Relaxed structures from a DFT study of the reaction O-Hf(OiPr)3* → O-Hf(OH)(OiPr)2* + MeCH=CH2 (alkene elimination; following O-H* + Hf(OiPr)4 → O-Hf(OiPr)3* + iPrOH; the grafted Hf is bonded to one O and one OH of the surface) on α-cristobalite SiO2(101) with 4.9 single silanols per nm²

They can include metastable forms, forms that only their symmetry keeps from distorting, and reference structures, such as a clean host or a free molecule. Many lattices were held, and may come from another functional. Learned potentials proposed many of the starting structures, and made any amorphous part.

A slab (9 C, 36 H, 1 Hf, 67 O and 32 Si atoms), relaxed in r2SCAN+rVV10 with the first 40 atoms held:
145
Lattice="12.8567 0 0 -2.0524 12.6918 0 0 0 25" pbc="T T F"
H 7.08 2.814 6
H 3.353 5.987 6
H -0.375 9.16 6
H 8.755 12.333 6
H 1.73 0.184 6.474
H 10.859 3.357 6.474
H 7.132 6.53 6.474
H 3.405 9.703 6.474
O 5.86 1.102 7.332
O 2.133 4.275 7.332
O 11.262 7.448 7.332
O 7.535 10.621 7.332
Si 6.589 2.542 7.355
Si 2.862 5.715 7.355
Si -0.866 8.888 7.355
Si 8.264 12.061 7.355
Si 2.254 0.294 7.843
O 9.266 0.518 7.774
Si 11.383 3.467 7.843
O 5.539 3.691 7.774
Si 7.656 6.64 7.843
O 1.812 6.864 7.774
Si 3.929 9.813 7.843
O 10.942 10.037 7.774
O 0 2.816 7.898
O 9.129 5.989 7.898
O 5.402 9.162 7.898
O 1.675 12.335 7.898
Si 5.232 0.017 8.345
O 2.383 1.84 8.29
Si 1.505 3.19 8.345
O 11.512 5.013 8.29
Si 10.634 6.363 8.345
O 7.785 8.186 8.29
Si 6.907 9.536 8.345
O 4.058 11.358 8.29
O 7.806 2.577 8.414
O 4.078 5.75 8.414
O 0.351 8.923 8.414
O 9.48 12.096 8.414
Si 9.102 1.72 8.848
O 10.41 2.671 8.868
Si 5.378 4.892 8.857
O 6.682 5.847 8.867
Si 1.65 8.067 8.86
O 2.957 9.015 8.867
Si 10.778 11.244 8.855
O -0.77 12.19 8.868
O 5.303 0.627 9.831
O 1.541 3.802 9.836
O 10.664 6.996 9.828
O 6.932 10.165 9.829
O 8.868 1.152 10.339
O 5.185 4.328 10.36
O 1.437 7.529 10.373
O 10.537 10.737 10.373
O 0.071 2.115 11.236
O 9.198 5.307 11.217
O 5.47 8.478 11.227
O 1.753 11.65 11.209
Si 4.604 0.371 11.259
Si 0.879 3.524 11.276
Si 9.986 6.724 11.261
Si 6.25 9.901 11.262
O 3.6 1.609 11.515
O -0.141 4.74 11.593
O 8.967 7.927 11.602
O 5.226 11.104 11.592
Si 9.358 1.341 11.867
Si 5.635 4.514 11.906
Si 1.89 7.718 11.921
Si 11.023 10.886 11.91
O 10.828 0.701 12.045
O 3.368 7.113 12.147
O -0.361 10.259 12.062
O 7.12 3.923 12.151
O 9.498 2.902 12.276
O 5.728 6.077 12.314
O 5.733 0.357 12.422
Si 12.344 1.125 12.384
O 2.02 3.507 12.418
Si 8.67 4.286 12.368
O 11.139 6.714 12.398
Si 4.917 7.472 12.381
O 1.978 9.269 12.368
O 7.404 9.906 12.395
Si 1.173 10.676 12.379
O -1.722 12.43 12.423
Si 3.364 2.645 12.746
Si -0.389 5.853 12.741
Si 8.727 9.049 12.748
O 8.315 0.569 12.827
O 4.6 3.7 12.841
O 9.984 10.061 12.839
Si 5.03 12.213 12.763
O 0.855 6.88 12.851
O 12.426 1.938 13.798
O 8.909 4.994 13.824
O 5.117 8.196 13.832
O 1.333 11.443 13.779
O 3.174 1.798 14.085
H -0.557 4.109 14.097
H 9.827 4.979 14.135
O -0.708 5.068 14.141
H 8.672 7.386 14.242
H 6.029 8.242 14.153
O 8.408 8.312 14.168
H 4.705 10.547 14.21
O 4.92 11.488 14.208
H 0.178 1.659 14.507
H -0.721 9.482 14.715
Hf 3.06 0.117 15.157
H 1.42 3.951 15.38
H 6.456 0.711 15.606
H 10.657 9.977 15.553
C -1.213 9.532 15.691
H 5.258 2.852 15.882
H 1.529 9.702 15.873
O 1.25 1.348 15.977
H 2.959 3.428 16.082
H -1.343 8.51 16.059
O -0.306 11.703 16.222
O 4.573 0.309 16.29
C 1.916 3.65 16.306
H 0.95 0.508 16.415
H 12.072 3.061 16.415
C 5.862 0.879 16.511
C 5.717 2.37 16.75
C -0.378 10.348 16.662
C 1.017 9.767 16.839
C 1.222 2.466 16.933
H 6.695 2.829 16.915
H 1.878 4.493 17
C -0.222 2.74 17.296
H 0.961 8.757 17.257
H 4.541 11.775 17.443
H 1.616 10.388 17.51
H 5.094 2.555 17.631
H -0.881 10.36 17.64
C 6.52 0.15 17.665
H 12.151 1.853 17.713
H 7.528 0.537 17.835
H 1.779 2.126 17.816
H -0.272 3.538 18.041
H 5.935 0.279 18.581

A slab (9 C, 36 H, 1 Hf, 67 O and 32 Si atoms), relaxed in r2SCAN+rVV10 with the first 40 atoms held:
145
Lattice="12.8567 0 0 -2.0524 12.6918 0 0 0 25" pbc="T T F"
H 7.08 2.814 6
H 3.353 5.987 6
H -0.375 9.16 6
H 8.755 12.333 6
H 1.73 0.184 6.474
H 10.859 3.357 6.474
H 7.132 6.53 6.474
H 3.405 9.703 6.474
O 5.86 1.102 7.332
O 2.133 4.275 7.332
O 11.262 7.448 7.332
O 7.535 10.621 7.332
Si 6.589 2.542 7.355
Si 2.862 5.715 7.355
Si -0.866 8.888 7.355
Si 8.264 12.061 7.355
Si 2.254 0.294 7.843
O 9.266 0.518 7.774
Si 11.383 3.467 7.843
O 5.539 3.691 7.774
Si 7.656 6.64 7.843
O 1.812 6.864 7.774
Si 3.929 9.813 7.843
O 10.942 10.037 7.774
O 0 2.816 7.898
O 9.129 5.989 7.898
O 5.402 9.162 7.898
O 1.675 12.335 7.898
Si 5.232 0.017 8.345
O 2.383 1.84 8.29
Si 1.505 3.19 8.345
O 11.512 5.013 8.29
Si 10.634 6.363 8.345
O 7.785 8.186 8.29
Si 6.907 9.536 8.345
O 4.058 11.358 8.29
O 7.806 2.577 8.414
O 4.078 5.75 8.414
O 0.351 8.923 8.414
O 9.48 12.096 8.414
Si 9.104 1.719 8.852
O 10.41 2.673 8.868
Si 5.379 4.893 8.852
O 6.683 5.847 8.869
Si 1.65 8.067 8.861
O 2.959 9.014 8.867
Si 10.774 11.24 8.852
O -0.772 12.188 8.87
O 5.278 0.655 9.829
O 1.543 3.804 9.834
O 10.673 6.991 9.831
O 6.944 10.157 9.831
O 8.883 1.149 10.346
O 10.51 10.695 10.349
O 5.185 4.325 10.354
O 1.447 7.531 10.378
O 1.829 11.567 11.13
O 0.097 2.095 11.234
O 9.248 5.273 11.219
O 5.525 8.438 11.233
Si 4.632 0.306 11.265
Si 0.883 3.508 11.271
Si 10.015 6.701 11.269
Si 6.288 9.871 11.271
O 3.569 1.471 11.646
O -0.132 4.717 11.611
O 8.979 7.884 11.626
O 5.249 11.054 11.615
Si 9.392 1.312 11.874
Si 5.671 4.494 11.889
Si 1.91 7.707 11.925
Si 11.04 10.844 11.871
O 10.864 0.682 12.043
O -0.338 10.211 11.957
O 7.154 3.906 12.115
O 3.394 7.109 12.138
O 9.521 2.87 12.299
O 5.737 6.043 12.34
Si 1.177 10.656 12.315
O 5.777 0.322 12.405
Si 12.39 1.088 12.389
O 2.062 3.511 12.384
Si 8.704 4.258 12.367
O 11.171 6.705 12.403
Si 4.945 7.45 12.388
O 1.986 9.25 12.4
O 7.449 9.889 12.396
O -1.693 12.384 12.356
Si 3.38 2.644 12.727
O 8.355 0.524 12.828
O 4.649 3.641 12.815
Si -0.366 5.837 12.756
Si 8.763 9.022 12.762
O 10.04 10.012 12.838
Si 5.064 12.176 12.774
O 0.894 6.846 12.854
O 1.275 11.528 13.651
O -0.301 1.854 13.806
O 8.913 4.971 13.823
O 5.14 8.177 13.837
O 3.143 1.902 14.182
H -0.447 4.133 14.195
H 9.814 4.917 14.174
O -0.681 5.075 14.166
H 6.051 8.218 14.166
O 8.431 8.305 14.188
H 4.758 10.509 14.218
O 4.92 11.461 14.221
H 8.716 7.387 14.283
H 0.253 1.412 14.513
H -0.378 9.074 14.583
H 2.882 2.549 14.872
H 2.088 5.406 15.03
H 2.098 9.04 15.186
H 3.81 4.787 15.311
H 6.233 0.944 15.352
Hf 0.932 12.451 15.358
O 1.182 0.662 15.634
C 2.759 4.751 15.582
C -0.622 8.904 15.637
H -0.719 7.824 15.79
H 11.27 9.372 15.845
H 5.221 3.091 16.017
H 0.573 0.181 16.204
C 1.827 8.86 16.232
O 4.464 0.547 16.301
C 5.794 1.036 16.355
H 1.811 7.779 16.4
O 0.539 10.879 16.375
H 0.266 4.611 16.495
C 0.469 9.473 16.532
C 2.311 3.962 16.561
C 5.787 2.504 16.745
H 6.807 2.897 16.772
H 0.491 2.882 16.855
H 2.597 9.298 16.872
C 0.894 3.888 17.018
H 4.536 11.835 17
H 3.022 3.326 17.091
C 6.601 0.187 17.319
H 7.641 0.523 17.35
H 0.208 9.278 17.583
H 5.339 2.635 17.735
H 0.829 4.08 18.094
H 6.177 0.256 18.325

A slab (9 C, 36 H, 1 Hf, 67 O and 32 Si atoms), relaxed in r2SCAN+rVV10 with the first 40 atoms held:
145
Lattice="12.8567 0 0 -2.0524 12.6918 0 0 0 25" pbc="T T F"
H 7.08 2.814 6
H 3.353 5.987 6
H -0.375 9.16 6
H 8.755 12.333 6
H 1.73 0.184 6.474
H 10.859 3.357 6.474
H 7.132 6.53 6.474
H 3.405 9.703 6.474
O 5.86 1.102 7.332
O 2.133 4.275 7.332
O 11.262 7.448 7.332
O 7.535 10.621 7.332
Si 6.589 2.542 7.355
Si 2.862 5.715 7.355
Si -0.866 8.888 7.355
Si 8.264 12.061 7.355
Si 2.254 0.294 7.843
O 9.266 0.518 7.774
Si 11.383 3.467 7.843
O 5.539 3.691 7.774
Si 7.656 6.64 7.843
O 1.812 6.864 7.774
Si 3.929 9.813 7.843
O 10.942 10.037 7.774
O 0 2.816 7.898
O 9.129 5.989 7.898
O 5.402 9.162 7.898
O 1.675 12.335 7.898
Si 5.232 0.017 8.345
O 2.383 1.84 8.29
Si 1.505 3.19 8.345
O 11.512 5.013 8.29
Si 10.634 6.363 8.345
O 7.785 8.186 8.29
Si 6.907 9.536 8.345
O 4.058 11.358 8.29
O 7.806 2.577 8.414
O 4.078 5.75 8.414
O 0.351 8.923 8.414
O 9.48 12.096 8.414
Si 9.106 1.719 8.854
O 10.408 2.675 8.867
Si 5.379 4.893 8.851
O 6.68 5.851 8.865
Si 1.651 8.063 8.853
O 2.953 9.021 8.865
Si 10.781 11.238 8.855
O -0.775 12.195 8.865
O 5.224 0.683 9.814
O 1.524 3.832 9.824
O 10.655 7.004 9.825
O 6.919 10.191 9.821
O 5.204 4.313 10.348
O 1.468 7.458 10.34
O 8.92 1.146 10.358
O 10.584 10.659 10.351
O 0.049 2.183 11.241
O 5.456 8.535 11.229
O 1.715 11.729 11.23
Si 4.544 0.457 11.259
Si 0.843 3.598 11.262
O 9.189 5.355 11.252
Si 9.98 6.77 11.266
Si 6.252 9.944 11.264
O 3.549 1.673 11.623
O -0.174 4.815 11.58
O 8.965 7.983 11.591
O 5.231 11.148 11.619
Si 9.397 1.365 11.892
Si 5.668 4.549 11.882
Si 1.935 7.704 11.873
Si 11.075 10.871 11.883
O 3.406 7.094 12.15
O -0.315 10.254 12.12
O 10.863 0.752 12.157
O 7.132 3.929 12.165
O 5.801 6.12 12.229
O 2.057 9.276 12.189
O -1.669 12.443 12.245
O 9.507 2.93 12.267
O 5.745 0.49 12.351
Si 12.415 1.13 12.38
O 1.985 3.624 12.404
Si 8.68 4.311 12.39
O 11.137 6.794 12.399
Si 4.953 7.486 12.367
O 7.416 9.968 12.388
Si 1.235 10.66 12.368
Si -0.391 5.931 12.737
Si 8.74 9.105 12.741
Si 4.993 12.311 12.711
O 8.337 0.58 12.841
Si 3.326 2.796 12.784
O 4.6 3.799 12.832
O 0.877 6.93 12.828
O 10.012 10.098 12.836
O -0.203 1.804 13.846
O 5.196 8.162 13.83
O 1.551 11.29 13.796
O 8.92 4.985 13.858
H 6.114 8.165 14.141
H 0.7 1.749 14.194
O 3.023 2.147 14.228
H 9.838 4.965 14.169
O -0.739 5.202 14.154
O 8.381 8.382 14.158
O 4.59 11.639 14.162
H -0.327 4.347 14.325
H 8.76 7.511 14.322
H 4.933 10.777 14.444
H 6.64 2.034 14.63
H 3.789 1.775 14.749
H -0.99 12.033 14.906
H 2.93 7.959 15.251
Hf 2.527 11.782 15.441
O 5.075 1.015 15.481
H 4.979 3.672 15.501
C 6.199 1.885 15.63
H -0.99 10.399 15.584
C -1.199 11.448 15.807
H 1.47 8.776 15.856
H 10.596 11.548 16.046
H 7.575 0.291 16.153
C 5.728 3.228 16.159
H 6.572 3.922 16.228
C 2.394 8.268 16.153
O 3.601 10.348 16.218
H 1.685 1.334 16.411
C 7.233 1.252 16.545
H 5.112 8.168 16.544
H 8.104 1.905 16.648
O 1.03 11.77 16.629
H 2.118 7.372 16.717
C 3.274 9.189 16.983
C -0.334 11.941 16.956
H 5.292 3.106 17.155
C 1.461 0.711 17.283
C 4.559 8.514 17.422
H 6.802 1.093 17.539
H 0.417 0.868 17.567
H -0.536 11.332 17.848
H 2.714 9.518 17.872
H 5.187 9.212 17.98
H 2.1 1.039 18.106
H 4.346 7.65 18.058

A slab (6 C, 30 H, 1 Hf, 67 O and 32 Si atoms), relaxed in r2SCAN+rVV10 with the first 40 atoms held:
136
Lattice="12.8567 0 0 -2.0524 12.6918 0 0 0 25" pbc="T T F"
H 7.08 2.814 6
H 3.353 5.987 6
H -0.375 9.16 6
H 8.755 12.333 6
H 1.73 0.184 6.474
H 10.859 3.357 6.474
H 7.132 6.53 6.474
H 3.405 9.703 6.474
O 5.86 1.102 7.332
O 2.133 4.275 7.332
O 11.262 7.448 7.332
O 7.535 10.621 7.332
Si 6.589 2.542 7.355
Si 2.862 5.715 7.355
Si -0.866 8.888 7.355
Si 8.264 12.061 7.355
Si 2.254 0.294 7.843
O 9.266 0.518 7.774
Si 11.383 3.467 7.843
O 5.539 3.691 7.774
Si 7.656 6.64 7.843
O 1.812 6.864 7.774
Si 3.929 9.813 7.843
O 10.942 10.037 7.774
O 0 2.816 7.898
O 9.129 5.989 7.898
O 5.402 9.162 7.898
O 1.675 12.335 7.898
Si 5.232 0.017 8.345
O 2.383 1.84 8.29
Si 1.505 3.19 8.345
O 11.512 5.013 8.29
Si 10.634 6.363 8.345
O 7.785 8.186 8.29
Si 6.907 9.536 8.345
O 4.058 11.358 8.29
O 7.806 2.577 8.414
O 4.078 5.75 8.414
O 0.351 8.923 8.414
O 9.48 12.096 8.414
Si 1.649 8.062 8.847
Si 10.779 11.239 8.847
Si 9.107 1.72 8.852
O 10.408 2.676 8.866
Si 5.378 4.893 8.853
O 6.681 5.849 8.865
O 2.953 9.019 8.868
O -0.773 12.193 8.866
O 5.26 0.694 9.812
O 1.546 3.821 9.829
O 10.64 7 9.829
O 6.926 10.147 9.841
O 1.433 7.452 10.326
O 10.566 10.661 10.338
O 8.937 1.133 10.352
O 5.186 4.324 10.351
O 1.798 11.659 11.132
Si 4.59 0.405 11.247
O 0.087 2.153 11.23
Si 0.886 3.562 11.275
O 9.219 5.343 11.285
Si 10.004 6.76 11.292
O 5.504 8.489 11.319
Si 6.309 9.889 11.306
O -0.124 4.775 11.615
O 3.565 1.576 11.657
O 8.997 7.968 11.658
O 5.288 11.101 11.657
Si 1.952 7.653 11.844
Si -1.744 10.859 11.847
Si 9.442 1.355 11.876
Si 5.68 4.511 11.883
O 3.417 7.012 12.047
O -0.273 10.214 11.996
O 10.904 0.724 12.133
O 7.149 3.873 12.091
O 2.107 9.225 12.185
O -1.603 12.423 12.23
O 9.547 2.916 12.252
O 5.805 6.066 12.3
Si 1.271 10.608 12.256
O 5.773 0.414 12.361
Si 12.457 1.098 12.367
O 2.029 3.55 12.418
Si 8.682 4.278 12.388
O 11.19 6.769 12.391
Si 4.937 7.425 12.416
O 7.478 9.936 12.422
Si 5.056 12.29 12.714
O 8.382 0.574 12.833
Si 3.365 2.717 12.803
O 4.636 3.717 12.826
Si -0.355 5.902 12.757
O 0.915 6.905 12.837
Si 8.823 9.106 12.806
O 10.092 10.105 12.843
O 1.543 11.295 13.677
O -0.17 1.761 13.839
O 8.811 4.899 13.881
O 5.152 8.01 13.905
H 0.729 1.697 14.194
H 9.702 5.092 14.201
O -0.681 5.193 14.185
O 4.701 11.631 14.196
O 3.057 2.077 14.255
H -0.351 4.297 14.317
O 8.702 8.481 14.293
H 4.535 8.588 14.401
H 6.602 2.2 14.47
H 7.972 7.874 14.452
H 5.233 10.879 14.494
H 3.745 1.587 14.76
H -0.257 9.353 14.81
H -0.817 11.823 15.049
Hf 2.582 11.345 15.32
H 5.476 3.205 15.395
C 6.323 2.518 15.478
O 3.758 9.715 15.605
O 4.925 0.565 15.717
H 7.167 3.066 15.904
C -0.46 9.216 15.878
H 11.351 8.913 15.979
C -1.034 11.659 16.11
H 10.757 11.437 16.207
C 5.96 1.329 16.347
H 0.174 8.407 16.251
H 3.478 9.075 16.267
H 6.848 0.684 16.445
O 1.187 10.849 16.53
C -0.191 10.507 16.634
H -0.815 12.579 16.658
H 4.608 2.387 17.644
C 5.491 1.747 17.729
H -0.404 10.355 17.701
H 5.225 0.875 18.33
H 6.275 2.304 18.25

A slab (6 C, 30 H, 1 Hf, 67 O and 32 Si atoms), relaxed in r2SCAN+rVV10 with the first 40 atoms held:
136
Lattice="12.8567 0 0 -2.0524 12.6918 0 0 0 25" pbc="T T F"
H 7.08 2.814 6
H 3.353 5.987 6
H -0.375 9.16 6
H 8.755 12.333 6
H 1.73 0.184 6.474
H 10.859 3.357 6.474
H 7.132 6.53 6.474
H 3.405 9.703 6.474
O 5.86 1.102 7.332
O 2.133 4.275 7.332
O 11.262 7.448 7.332
O 7.535 10.621 7.332
Si 6.589 2.542 7.355
Si 2.862 5.715 7.355
Si -0.866 8.888 7.355
Si 8.264 12.061 7.355
Si 2.254 0.294 7.843
O 9.266 0.518 7.774
Si 11.383 3.467 7.843
O 5.539 3.691 7.774
Si 7.656 6.64 7.843
O 1.812 6.864 7.774
Si 3.929 9.813 7.843
O 10.942 10.037 7.774
O 0 2.816 7.898
O 9.129 5.989 7.898
O 5.402 9.162 7.898
O 1.675 12.335 7.898
Si 5.232 0.017 8.345
O 2.383 1.84 8.29
Si 1.505 3.19 8.345
O 11.512 5.013 8.29
Si 10.634 6.363 8.345
O 7.785 8.186 8.29
Si 6.907 9.536 8.345
O 4.058 11.358 8.29
O 7.806 2.577 8.414
O 4.078 5.75 8.414
O 0.351 8.923 8.414
O 9.48 12.096 8.414
Si 1.648 8.062 8.848
Si 10.78 11.239 8.849
Si 9.108 1.72 8.851
O 10.408 2.677 8.866
Si 5.378 4.893 8.856
O 6.681 5.848 8.865
O 2.953 9.018 8.868
O -0.773 12.194 8.866
O 5.256 0.687 9.814
O 1.543 3.832 9.824
O 10.634 7.003 9.828
O 6.932 10.144 9.84
O 8.938 1.133 10.349
O 1.43 7.455 10.328
O 10.578 10.666 10.344
O 5.186 4.331 10.359
O 0.08 2.171 11.227
O 1.78 11.676 11.171
Si 4.581 0.418 11.251
Si 0.875 3.583 11.266
O 9.194 5.37 11.293
Si 9.99 6.781 11.29
O 5.483 8.507 11.324
Si 6.298 9.902 11.3
O 3.564 1.606 11.636
O -0.138 4.794 11.6
O 8.992 7.999 11.647
O 5.287 11.131 11.619
Si 1.94 7.661 11.849
Si 9.44 1.37 11.872
Si 5.673 4.525 11.894
Si -1.749 10.877 11.859
O -0.282 10.231 12.042
O 10.901 0.743 12.139
O 7.14 3.888 12.112
O 3.403 7.02 12.057
O 9.542 2.935 12.233
O 2.096 9.232 12.188
O -1.608 12.444 12.23
O 5.792 6.083 12.305
Si 1.266 10.617 12.294
O 5.768 0.436 12.362
Si 12.454 1.12 12.368
O 2.022 3.58 12.405
Si 8.676 4.293 12.393
O 11.175 6.786 12.39
Si 4.921 7.44 12.421
O 7.456 9.95 12.427
Si 5.056 12.307 12.691
O 8.378 0.592 12.829
Si 3.351 2.736 12.789
O 4.631 3.727 12.84
Si -0.372 5.913 12.75
O 0.9 6.913 12.838
Si 8.809 9.127 12.805
O 10.07 10.136 12.846
O 1.555 11.278 13.724
O -0.171 1.79 13.836
O 8.82 4.895 13.893
O 5.135 8.033 13.909
H 0.73 1.731 14.189
O 3.025 2.077 14.227
H 9.715 5.085 14.206
O -0.706 5.191 14.17
O 4.708 11.617 14.158
H -0.37 4.296 14.3
O 8.692 8.492 14.287
H 7.957 7.891 14.45
H 4.512 8.597 14.409
H 5.23 10.852 14.442
H 3.726 1.591 14.725
H 6.632 1.709 14.837
H -0.434 9.668 15.08
H -0.667 12.193 15.118
Hf 2.632 11.435 15.338
O 5.012 0.683 15.58
H 4.927 3.365 15.554
O 3.761 9.776 15.64
C 6.116 1.568 15.8
C -0.621 9.651 16.158
C -0.848 12.161 16.198
C 5.606 2.915 16.28
H 3.495 9.16 16.33
H 11.162 9.51 16.308
H 6.445 3.6 16.425
H -1.928 12.113 16.361
H 5.399 12.675 16.448
H 1.587 0.392 16.644
H -0.095 8.796 16.59
O 1.255 11.087 16.618
C 7.079 0.95 16.799
C -0.151 10.949 16.794
H 7.944 1.6 16.954
H 5.077 2.798 17.23
H 6.578 0.808 17.762
H -0.337 10.915 17.876

A slab (6 C, 30 H, 1 Hf, 67 O and 32 Si atoms), relaxed in r2SCAN+rVV10 with the first 40 atoms held:
136
Lattice="12.8567 0 0 -2.0524 12.6918 0 0 0 25" pbc="T T F"
H 7.08 2.814 6
H 3.353 5.987 6
H -0.375 9.16 6
H 8.755 12.333 6
H 1.73 0.184 6.474
H 10.859 3.357 6.474
H 7.132 6.53 6.474
H 3.405 9.703 6.474
O 5.86 1.102 7.332
O 2.133 4.275 7.332
O 11.262 7.448 7.332
O 7.535 10.621 7.332
Si 6.589 2.542 7.355
Si 2.862 5.715 7.355
Si -0.866 8.888 7.355
Si 8.264 12.061 7.355
Si 2.254 0.294 7.843
O 9.266 0.518 7.774
Si 11.383 3.467 7.843
O 5.539 3.691 7.774
Si 7.656 6.64 7.843
O 1.812 6.864 7.774
Si 3.929 9.813 7.843
O 10.942 10.037 7.774
O 0 2.816 7.898
O 9.129 5.989 7.898
O 5.402 9.162 7.898
O 1.675 12.335 7.898
Si 5.232 0.017 8.345
O 2.383 1.84 8.29
Si 1.505 3.19 8.345
O 11.512 5.013 8.29
Si 10.634 6.363 8.345
O 7.785 8.186 8.29
Si 6.907 9.536 8.345
O 4.058 11.358 8.29
O 7.806 2.577 8.414
O 4.078 5.75 8.414
O 0.351 8.923 8.414
O 9.48 12.096 8.414
Si 1.649 8.063 8.849
Si 10.78 11.239 8.849
Si 9.108 1.72 8.85
O 10.408 2.677 8.865
Si 5.378 4.893 8.856
O 6.681 5.848 8.865
O 2.953 9.019 8.867
O -0.773 12.193 8.865
O 5.256 0.681 9.816
O 1.542 3.834 9.822
O 10.63 7.003 9.829
O 6.928 10.148 9.839
O 8.944 1.132 10.349
O 1.435 7.456 10.33
O 10.574 10.663 10.342
O 5.185 4.329 10.357
O 0.081 2.174 11.228
O 1.774 11.683 11.189
Si 4.579 0.422 11.254
Si 0.873 3.588 11.264
O 9.188 5.377 11.299
Si 9.987 6.786 11.293
O 5.48 8.514 11.325
Si 6.294 9.91 11.298
O 3.567 1.616 11.629
O -0.141 4.799 11.596
O 5.283 11.14 11.618
O 8.99 8.006 11.651
Si 9.446 1.375 11.871
Si 5.673 4.525 11.891
Si 1.941 7.665 11.852
Si -1.751 10.875 11.857
O -0.286 10.225 12.035
O 10.905 0.749 12.147
O 7.139 3.884 12.108
O 3.405 7.025 12.066
O 9.546 2.941 12.224
O 2.096 9.237 12.19
O -1.605 12.443 12.221
O 5.796 6.085 12.296
Si 1.257 10.615 12.304
O 5.766 0.44 12.367
Si 12.461 1.119 12.368
O 2.02 3.588 12.403
Si 8.673 4.294 12.394
O 11.173 6.788 12.392
Si 4.927 7.442 12.42
O 7.452 9.961 12.424
Si -0.373 5.916 12.75
Si 5.058 12.317 12.689
O 8.38 0.603 12.828
Si 3.348 2.743 12.784
O 4.629 3.734 12.841
O 0.899 6.916 12.837
Si 8.801 9.136 12.806
O 10.066 10.139 12.846
O 1.533 11.264 13.743
O -0.15 1.782 13.838
O 8.809 4.883 13.898
O 5.154 8.03 13.91
H 0.763 1.744 14.166
O 3.023 2.074 14.219
H 9.698 5.09 14.215
O -0.7 5.192 14.169
O 4.723 11.629 14.162
H -0.366 4.296 14.297
O 8.665 8.507 14.289
H 4.532 8.597 14.41
H 5.246 10.862 14.439
H 7.88 7.977 14.467
H 3.736 1.585 14.7
H 6.688 1.719 14.903
Hf 2.652 11.442 15.327
H -0.842 11.786 15.275
O 5.008 0.701 15.506
H 4.948 3.387 15.493
O 3.776 9.778 15.628
C 6.095 1.576 15.82
H -0.928 10.102 15.824
C -0.99 11.143 16.15
C 5.559 2.923 16.269
H 3.523 9.172 16.33
H 6.388 3.599 16.492
H 10.861 11.322 16.54
H 5.306 12.662 16.558
O 1.349 11.158 16.692
H 2.22 0.873 16.803
C 6.967 0.938 16.889
H 7.823 1.576 17.125
H 4.949 2.804 17.17
C 0.057 11.45 17.207
C 2.066 0.207 17.659
H 6.385 0.79 17.805
H 1.098 0.442 18.111
H -0.098 10.793 18.075
H 2.85 0.407 18.393

A slab (6 C, 30 H, 1 Hf, 67 O and 32 Si atoms), relaxed in r2SCAN+rVV10 with the first 40 atoms held:
136
Lattice="12.8567 0 0 -2.0524 12.6918 0 0 0 25" pbc="T T F"
H 7.08 2.814 6
H 3.353 5.987 6
H -0.375 9.16 6
H 8.755 12.333 6
H 1.73 0.184 6.474
H 10.859 3.357 6.474
H 7.132 6.53 6.474
H 3.405 9.703 6.474
O 5.86 1.102 7.332
O 2.133 4.275 7.332
O 11.262 7.448 7.332
O 7.535 10.621 7.332
Si 6.589 2.542 7.355
Si 2.862 5.715 7.355
Si -0.866 8.888 7.355
Si 8.264 12.061 7.355
Si 2.254 0.294 7.843
O 9.266 0.518 7.774
Si 11.383 3.467 7.843
O 5.539 3.691 7.774
Si 7.656 6.64 7.843
O 1.812 6.864 7.774
Si 3.929 9.813 7.843
O 10.942 10.037 7.774
O 0 2.816 7.898
O 9.129 5.989 7.898
O 5.402 9.162 7.898
O 1.675 12.335 7.898
Si 5.232 0.017 8.345
O 2.383 1.84 8.29
Si 1.505 3.19 8.345
O 11.512 5.013 8.29
Si 10.634 6.363 8.345
O 7.785 8.186 8.29
Si 6.907 9.536 8.345
O 4.058 11.358 8.29
O 7.806 2.577 8.414
O 4.078 5.75 8.414
O 0.351 8.923 8.414
O 9.48 12.096 8.414
Si 1.649 8.063 8.848
Si 10.78 11.239 8.849
Si 9.108 1.72 8.85
O 10.408 2.677 8.866
Si 5.378 4.893 8.855
O 6.681 5.849 8.866
O 2.954 9.019 8.868
O -0.773 12.193 8.866
O 5.254 0.681 9.817
O 1.543 3.834 9.823
O 10.633 7.005 9.828
O 6.93 10.148 9.839
O 8.945 1.131 10.349
O 1.436 7.459 10.33
O 10.575 10.661 10.342
O 5.185 4.33 10.357
O 0.08 2.179 11.232
O 1.771 11.688 11.197
Si 4.579 0.426 11.257
Si 0.874 3.591 11.266
O 9.187 5.382 11.297
Si 9.987 6.79 11.291
O 5.476 8.52 11.327
Si 6.294 9.913 11.298
O 3.569 1.622 11.631
O -0.138 4.805 11.596
O 8.991 8.011 11.647
O 5.285 11.145 11.614
Si 9.446 1.378 11.87
Si 5.673 4.531 11.891
Si 1.942 7.671 11.852
Si -1.751 10.875 11.856
O -0.287 10.225 12.037
O 7.139 3.89 12.112
O 3.404 7.029 12.068
O 10.904 0.751 12.151
O 9.545 2.944 12.22
O 2.097 9.242 12.191
O -1.605 12.444 12.215
O 5.796 6.09 12.295
Si 1.255 10.62 12.311
O 5.768 0.444 12.367
Si 12.461 1.12 12.369
O 2.021 3.591 12.405
Si 8.674 4.298 12.392
O 11.172 6.793 12.39
Si 4.925 7.446 12.422
O 7.45 9.964 12.425
Si -0.373 5.923 12.748
Si 5.06 12.32 12.688
O 8.38 0.607 12.827
Si 3.35 2.749 12.787
O 4.628 3.742 12.843
O 0.899 6.923 12.837
Si 8.801 9.138 12.805
O 10.065 10.142 12.847
O -0.147 1.775 13.842
O 1.529 11.266 13.751
O 8.815 4.887 13.896
O 5.151 8.031 13.913
H 0.767 1.741 14.165
O 3.027 2.082 14.223
H 9.706 5.098 14.206
O -0.705 5.201 14.168
O 4.727 11.628 14.159
H -0.357 4.312 14.306
O 8.668 8.504 14.285
H 4.531 8.603 14.41
H 5.249 10.859 14.433
H 7.888 7.966 14.458
H 3.743 1.597 14.705
H 6.689 1.745 14.885
Hf 2.662 11.453 15.327
H -0.891 11.753 15.392
O 5.027 0.711 15.508
H 4.952 3.398 15.526
O 3.78 9.784 15.625
C 6.115 1.589 15.812
H -0.881 10.055 15.902
C 5.579 2.928 16.286
H 3.518 9.178 16.324
C -0.975 11.085 16.256
H 6.409 3.606 16.503
H 5.351 12.677 16.505
O 1.379 11.168 16.708
H 10.886 11.21 16.691
H 2.171 0.842 16.894
C 7.012 0.946 16.855
H 7.867 1.587 17.082
H 4.987 2.794 17.196
C 0.102 11.412 17.276
C 2.083 0.162 17.748
H 6.448 0.783 17.78
H 0.001 10.74 18.14
H 1.132 0.358 18.251
H 2.897 0.379 18.445
